PW91 predicts that CdCoO₃ (space group P4/mmm) (initial space group P4/mbm) has a density of states within about 0.4 eV of the Fermi level of 0.533 states/eV per atom, a spin polarisation near the Fermi level of -65.98 % and a largest spin moment on one atom of 1.700 μB.
GGA-PBEsol gives Ga3AlAs4 (space group Cm) (+3% uniaxial strain along [001]) a longest distance from Ga to its first shell of neighbours of 2.492 Å and a mean transverse strain of -0.830 %.
GGA-PBEsol predicts that Mo₃Ru₃Co (space group R3m) ((0001)-plane biaxial strain: +3%, cell clamped out of plane) has a density of states within about 0.2 eV of the Fermi level of 1.199 states/eV per atom, a spin polarisation near the Fermi level of -14.36 %, a largest spin moment on one atom of 1.030 μB, an energy relative to the unstrained cell of 47.21 meV/atom and a mean in-plane stress, positive in tension of 16.71 GPa.
PBE+D3(BJ) predicts that MoReS₃Se (space group P6̄m2) ((0001) biaxial strain, ε = +2%) has a calculated band gap of 0.00 eV.